Computed values

orthorhombic Sc₃Pt₂Al (Immm); PBEsol; bulk modulus 117 GPa
IrCo3Ni (R3m); MACE-MPA-0 (machine-learned potential); bulk modulus 226 GPa
Mg3PdAl3SnGe (P-6); PBEsol; bulk modulus 74 GPa
orthorhombic Mn₅Co (Cmmm); MEAM (force field); bulk modulus 148 GPa
orthorhombic HgZn₄S₃Se₂ (Imm2); Stillinger-Weber (force field); bulk modulus 76 GPa
monoclinic Ag₇AuGa₂Sb (Cm); MACE-MPA-0 (machine-learned potential); bulk modulus 73 GPa
monoclinic Li₂MgZrSe₂S₂ (P2/m); PBEsol; bulk modulus 52 GPa
hexagonal Ta₂NbVN₄ (P6̄m2); SevenNet-0 (machine-learned potential); bulk modulus 332 GPa
tetragonal Cs₂NaLiTe₂ (P4̄m2); PBEsol; bulk modulus 17 GPa
HfScNbB6 (P-6m2); PET-MAD-S 1.6 (machine-learned potential); bulk modulus 194 GPa
orthorhombic Sc₃CuO (Cmcm); PBEsol; bulk modulus 109 GPa
SrAg2Al2 (P4/nmm); PET-OMat-S (machine-learned potential); bulk modulus 55 GPa
monoclinic Sc₂Mn₂Ga₂C (C2/m); PBEsol; bulk modulus 138 GPa
triclinic AgCuGa₂Te₃Se (P1); r²SCAN; bulk modulus 53 GPa
trigonal RhAuSn₂ (P3̄m1); PBEsol; bulk modulus 123 GPa
orthorhombic Y₇Ir₂Te₂ (Imm2); MACE-MPA-0 (machine-learned potential); bulk modulus 68 GPa
Ba4Cu2Au (C2/m); r²SCAN; bulk modulus 19 GPa
tetragonal VCo₃Ni₄ (I4/mmm); PBEsol; bulk modulus 240 GPa
tetragonal PdNi₇ (P4/mmm); EAM (force field); bulk modulus 167 GPa
Sr8Te3Se3 (C2/m); PET-OMAD-S (machine-learned potential); bulk modulus 26 GPa
Hf3Zr5Au8In4 (Amm2); r²SCAN; bulk modulus 140 GPa
orthorhombic Pd₈CuGe₂ (Immm); PBEsol; bulk modulus 182 GPa
tetragonal Ca₂Sn₂SeS₃ (I4/mmm); PBEsol; bulk modulus 60 GPa
ScAg2Zn (Cmcm); PET-OMat-S (machine-learned potential); bulk modulus 82 GPa
monoclinic Hf₄Ti₂Si₃Ge (Cm); MACE-MPA-0 (machine-learned potential); bulk modulus 144 GPa
rhombohedral Mg₂Hf₂Pt₃ (R3̄m); PBEsol; bulk modulus 124 GPa
CsTiSe2 (C2/c); r²SCAN; bulk modulus 15 GPa
Al2Si2S3O3 (P1); SevenNet-l3i5 (machine-learned potential); bulk modulus 68 GPa
PbCdSn2Se2S2 (C2/m); r²SCAN; bulk modulus 40 GPa
trigonal BaAlSnH (P3m1); PBEsol; bulk modulus 43 GPa
tetragonal Sc₂PN (P4/mmm); PBEsol; bulk modulus 132 GPa
orthorhombic La₃AlGa₃ (Imm2); PET-MAD-S 1.6 (machine-learned potential); bulk modulus 57 GPa